First-principles data

Crystal	Symmetry	System	experiment	Functional	Remark	Net moment [μB/atom]
Fe₃Pt₄Ni₂	C2/m, no. 12	-	-	r²SCAN	-	1.40
CoNi₂B	Cmcm, no. 63	(110) surface, 7.8 Å thick	-	HSE06	-	0.59
Fe5Pt3Pd2	P4/mmm	(110) surface, 7.6 Å film	-	r²SCAN	-	1.80
NiCu	-	(001) slab, ~12 Å thick, outermost Cu replaced by Ag	-	HSE06	-	0.41
Co₂Pd₃Ni₂	R3m, no. 160	(112̄0) surface, 5.2 Å thick	-	GGA-PBEsol	-	0.91
Co₅Ni₂	C2/m, no. 12	-	-	AM05	-	1.35
CoPd₄Al₅	P4/mmm, no. 123	(101) surface, 8.7 Å thick	-	HSE06	-	0.10
MnRu₂As	Fm3̄m, no. 225	(110) surface, 4.2 Å thick	-	LDA	-	0.74
MnPtAl	P6₃/mmc, no. 194	(112̄0) surface, 8.6 Å thick	-	BEEF-vdW	-	1.21
CaMnF₆	C2/m, no. 12	-	-	r²SCAN+rVV10	-	0.38
MgFe3C	Pm-3m	-	-	GGA-PBEsol	-	0.81
Fe₆In₂SnPb₃	Imm2, no. 44	-	-	GGA-PBEsol	not the ground state	0.95
SrVO3	P21/m	(010) surface, 4.0 Å film	-	r²SCAN	-	0.20
HNiOCl	R3m, no. 160	(010) surface, 9.7 Å thick	-	HSE06	-	0.50
Ir₂Co	C2/m, no. 12	(001) surface, 12.0 Å thick	-	GGA-PBEsol	-	0.53
FeGeOS	P212121	(010) surface, 3.6 Å film	-	GGA-PBEsol	-	0.00
CoPd₂CuO	P4/mmm, no. 123	-	-	PBEsol+SOC	-	0.29
LiMnIrO₆	P312, no. 149	(112̄0) surface, 5.0 Å thick	-	GGA-PBEsol	-	0.11
NiGeO₃	R3̄, no. 148	(0001) surface, 18.2 Å thick	-	r²SCAN	-	0.40
FeB2	P63/mmc	(10-10) surface, 7.2 Å film	-	optPBE-vdW	-	0.07
Pt₃Ni₇	Pmm2, no. 25	(110) surface, 8.4 Å thick	-	N12	-	0.56
CrFeSi	F4̄3m, no. 216	(110) surface, 5.6 Å thick	-	TM	doubtful	0.53
FeSeO4	Pmn21	(100) surface, 11.9 Å film	-	GGA-PBEsol	not the ground state	0.67
VNbO4	Cmm2	-	-	HISS	-	0.33
Ta₂Fe₃Co	-	(101̄0) slab, thickness: approx. 12 Å, indexing: ordered cell, substitution: Ru for outermost Fe	-	r²SCAN	-	1.07
GdP (gadolinium phosphide)	Fm3̄m, no. 225	-	-	PBEsol+SOC	-	3.47
CeRuAsO	P4/nmm, no. 129	(101) surface, 10.8 Å thick	-	GGA-PBEsol	-	0.16
FeOsAl₄	Pmc2₁, no. 26	-	-	r²SCAN	-	0.19
Fe₄IrAl₅	-	(110) slab, ~8 Å thick, outermost Al replaced by In	-	HSE06	-	1.08
RuFeIr3	-	(001) film, about 10 Å thick (on the ordered crystal's own axes), with Co for the outermost Ir	-	GGA-PBEsol	-	0.55
MnNiF₆	R3̄, no. 148	-	saturation moment per atom = 0.569 μB (LiSbF6 type, 4.2 K, magnetization vs 1/H)	HISS	-	0.62
AcCuTeO₆	P312, no. 149	(112̄0) surface, 10.4 Å thick	-	HISS	-	0.11